## TbB<sub>12</sub> in Fm-3m
DFT-r2SCAN results
formation energy: -0.3 eV/atom

## C<sub>16</sub>H<sub>20</sub>Br<sub>6</sub>N<sub>6</sub>O<sub>2</sub>Re in P-1
r2SCAN+rVV10 results
volume: 12 Å³/atom

## LaPtGe3 in P2/m
DFT-r2SCAN results
resistivity times mean free path along worst axis: 60.9 ×10⁻¹⁶ Ω m²

## Zn<sub>2</sub>CuPd<sub>6</sub> in Fmmm
DFT-r2SCAN results
nearest neighbours (Pd–Zn): 2.56 Å
nearest neighbours (Pd–Cu): 2.59 Å

## Pt<sub>5</sub>Ca<sub>2</sub>Si<sub>2</sub> in P4/mmm
DFT-r2SCAN results
permittivity at 633 nm (ε1): -7.8
permittivity at 633 nm (ε2): 29

## C24H30Cd2N2O10 in P-1
r2SCAN+rVV10 results
mean Bader basin volume (N): 11.0 Å³
mean Bader basin volume (H): 5.4 Å³
mean Bader basin volume (Cd): 16.4 Å³
mean Bader basin volume (C): 8.8 Å³
mean Bader basin volume (O): 16.9 Å³

## Al<sub>3</sub>Mg<sub>2</sub>Si<sub>2</sub> in C2/m
DFT-r2SCAN results
electrons per atom (filled shells, Al 3p): 2.3
band centre from the Fermi level (filled shells, Al 3p): -4.41 eV
electrons per atom (filled shells, Si 3p): 3.4
band centre from the Fermi level (filled shells, Si 3p): -4.13 eV

## W<sub>8</sub>Ta in I4/mmm
DFT-r2SCAN results
interband ε2 (3 eV): 20
interband ε2 (5 eV): 19